Computed values

Compound & System & Theory & Remark & Shortest F-In bond length between adsorbate and surface [Å] & Shortest F-Ga bond length between adsorbate and surface [Å] & Maximum change in Cl–F bond length upon adsorption [Å] \\
\hline
ClF3 on an initially clean (110) surface of In0.5Ga0.5As & molecular adsorption, coverage 0.69 nm⁻² & r2SCAN+rVV10 & partly dissociated, with a bond stretched by over 18%; the alloy is an ordered stand-in; at best metastable, as a reacted form is lower in r2SCAN+rVV10 & 2.29 & 1.93 & 0.319 \\